DFT results

- ZrCp(NMe2)3 adsorbed on α-cristobalite SiO2(101) with 4.9 F per nm², coverage 0.61 per nm², intact: r2SCAN+rVV10 (remark: not checked against measurements; at best metastable, as a reacted form is lower in r2SCAN+rVV10) E_ads (negative for stable adsorption) -0.65 eV
- monoclinic hafnium oxide in P2_1/c, no. 14, defect pair of nitrogen incorporated on the oxygen sublattice and tantalum incorporated on the hafnium sublattice (N_{O}–Ta_{Hf}), on the O site with 4 Hf neighbours at a mean 2.20 Å, net spin 0 μB at charge 0 and 1 μB at charge -1: DD-r2SCAN configuration coordinate displacement ΔQ for the 0/-1 transition 1.49 amu^½ Å, ΔR_max between charge states 0 and -1 0.13 Å